DFT results

Q: What does PBE give for GdAu₄Si₂ (space group Cmmm)?
A: The atomic volume is 18.7 Å^3/atom.

Q: What does r2SCAN linear response, mean field give for CsSmMnSe₃ (space group Cmcm)?
A: The linear-response MFA antiferromagnetic transition temperature T_N is 198 K.

Q: What does HSE06 give for Na₂ZnTiO₄ (space group C222₁)?
A: The calculated minimum vertical gap between the valence and conduction bands is 5.21 eV and the ρ is 3.26 g/cm3.

Q: What does PBE give for YTiIr (space group P4/nmm)?
A: The net spin moment is 0.00 μB/atom.

Task: estimate the PBEsol+DMFT at 600 K with J = 0.1 eV and a fixed double counting result for NiPdH (space group P4/mmm) (j: 0.1, double counting: fixed, kelvin: 600).
Answer: proportion of states on the magnetic ions at the poorer edge of the DMFT band gap, defined as 0 if the gap is absent or set by a broad band 0.0 %

Q: What does DD-r2SCANH with spin-orbit coupling give for strontium orthoplumbate (space group Pbam)?
A: The DD-r2SCANH minimum direct gap minus fundamental gap is 0.21 eV.

Task: estimate the PBEsol+DMFT at 600 K result for cubic perovskite strontium chromite (double counting: following, kelvin: 600).
Answer: proportion of states on the magnetic ions at the poorer edge of the DMFT band gap, defined as 0 if the gap is absent or set by a broad band 0.0 %

Task: estimate the r2SCAN+rVV10 result for Bi₂TiO₅ (space group I4mm).
Answer: ρ 6.76 g/cm3 and atomisation energy per atom 4.98 eV per atom

Task: estimate the r²SCAN result for Cs3CuBr2F3 (space group P2/m).
Answer: ρ 4.60 g/cm3, decomposition energy ΔEd (compound minus competing phases) 33 meV/atom and atomisation energy per atom 3.42 eV per atom

Q: What does HSE06 give for SbTeBr (space group P3m1)?
A: The calculated minimum vertical gap between the valence and conduction bands is 1.26 eV.

Q: What does r2SCAN+U fit to orders give for CsNiO2 (space group I-42d)?
A: The magnon bandwidth from energy mapping is 215 meV, the Curie-Weiss temperature from energy mapping is -1306 K, the magnon velocity from energy mapping is 67.7 km/s and the MFA antiferromagnetic transition temperature T_N by energy-mapping analysis is 1226 K.

Task: estimate the PBE result for silver selenide (space group Pn-3m).
Answer: E_form -0.01 eV per atom
In experiments on Ag2Se (P212121), the formation enthalpy is -9 kcal/mol (298 K).

Q: What does r²SCAN give for SrAc2O4 (space group I-42d)?
A: The atomic volume is 16.7 Å^3/atom.

Q: What does r2SCAN+rVV10 give for vacancy-ordered double perovskite rubidium hexabromoplatinate?
A: The ρ is 5.07 g/cm3, the decomposition energy ΔEd (compound minus competing phases) is -129 meV/atom and the atomisation energy per atom is 3.04 eV per atom.

Q: What does r²SCAN give for Mg₂NiIrO₆ (space group R3)?
A: The ρ is 6.51 g/cm3, the decomposition energy ΔEd (compound minus competing phases) is 64 meV/atom and the atomisation energy per atom is 4.95 eV per atom.

Q: What does r²SCAN give for Ba₄Sr₂Bi₂O₁₁ (space group P1)?
A: The E_form is -2.31 eV per atom.